First-principles data

Q: What does DFT-PBEsol give for perovskite-type SrTiO3 in which hafnium replaces 1 of the titanium atoms in 4 formula units ((001) epitaxial film at a biaxial misfit strain of +1%, P1 phase, pseudocubic axes chosen so that a ≤ b) (remark: not checked against measurements; for one orientation of the dopants)?
A: The lattice constant a is 3.981 Å, the lattice constant b is 3.981 Å, the lattice constant c is 3.924 Å, the volume per formula unit is 62.20 Å³, the mean bond angle at the anions that join octahedra is 165.1 degrees and the largest deviation of a cell angle from 90° is 0.1 degrees.